Simulation summary

Na5Cd2InZr2O10 (space group No. 12) by HSE06 hybrid DFT -> energy of formation -2.1 eV per atom
In2MoO5 (space group No. 1) by r²SCAN+U -> energy of formation -1.9 eV per atom
Cs2TlGaO4 (space group I-4) by r²SCAN+rVV10 -> energy of formation -1.6 eV per atom
Sc2RhO5 (space group No. 15) by r2SCAN meta-GGA -> net moment 0.0 μB per atom
AlVO4 (100) surface (space group No. 82) by r2SCAN meta-GGA -> ionization potential 8.4 eV
Cr2Cu5Ga3 (space group No. 12) by r2SCAN meta-GGA -> volume 13 Å³ per atom
orthorhombic perovskite NaSbO3 by r2SCAN meta-GGA -> shear modulus 107 GPa, Young's modulus 259 GPa
Ba2Fe3PdAs4 (110) surface (space group No. 72) by r2SCAN meta-GGA -> surface energy 0.8 J/m²
BaTeO2(SO4) (space group P1) by r2SCAN meta-GGA -> volume 16 Å³ per atom
MgZnTe2 (space group No. 115), light: 520, lifetime: 1, gap: HSE06, bands: semilocal by a photovoltaic cell's simulation (drift-diffusion, with HSE06's gap and AMSET on r²SCAN's bands) -> cell efficiency under the laser at 520 nm 59.3 %, open-circuit voltage under the laser at 520 nm 1.75 V, short-circuit current per watt under the laser at 520 nm 405 mA/W, fill factor under the laser at 520 nm 84 %
Mn9Cu3Ga4 (space group No. 123) by r2SCAN meta-GGA -> density 7.14 g/cm³, energy above competing phases 41 meV/atom, cohesive energy 3.40 eV/atom, states at Fermi level 0.30 per eV per atom
Ti2RuO7 (space group No. 14) by r²SCAN+rVV10 (remark: the magnetic order is undecided) -> largest atomic moment 0.19 μB, magnetisation 0.00 T, size of the spin polarisation at Fermi level 0.00 %, lead of parallel spins over the best other order 0.0 meV per magnetic atom